Computed values

Compound & System & Method & Result \\
\hline
bare α-quartz SiO2(0001), closed by siloxane bridges & recoil ejection of O from the surface, kick 50° from the outward normal at a random open azimuth to the O atom, which has 2 O-Si bonds to the surface and is outermost, 1.44 nm² cell at 0 K, one trajectory after a recoil of 12.07 eV & r2SCAN molecular dynamics & upward displacement of the O atom at 6.94 fs 0.51 Å; upward displacement of the O atom at 17.83 fs 1.05 Å; upward displacement of the O atom at 35.72 fs 1.56 Å; upward displacement of the O atom at 53.55 fs 2.04 Å; upward displacement of the O atom at 71.55 fs 2.50 Å \\
bare NiO(100) surface & recoil ejection of O from the surface, individual trajectory of oxygen recoiling perpendicularly outward from the very top of the slab, initial kinetic energy 7.579 eV, 5 O–Ni bonds to the surface, 0 K, 1.38 nm² cell & r2SCAN molecular dynamics & upward displacement of the O atom at 67.01 fs 3.54 Å; upward displacement of the O atom at 88.01 fs 4.06 Å \\